Simulation summary

Rb3Sb2I6Br3 (P-3m1) was studied in r2SCAN+rVV10, where its volume per atom equals 41.4 Å³ per atom. Within DFT (r2SCAN), orthorhombic Ge1 Pd1 V1 (Pnma, #62) is found to have a calculated bandgap of 0.00 eV. Within the RPA on the spins' coupling (on r2SCAN+U's orbitals), Ba2Fe3O6(O2) (I-42m) is found to have a RPA energy difference ΔE = E(AFM) − E(FM) of -340 meV per magnetic atom and a RPA cation–anion–cation exchange constant of -85.1 meV. monoclinic Mg3 O5 Zr1 (C2/m, #12) was studied in DFT (r2SCAN), where its calculated smallest direct gap equals 3.36 eV.